AuHS (space group Aem2)
functional: r2SCAN
remark: doubtful: it includes the strain energy of another functional's geometry
formation energy from the elements: -0.2 eV/atom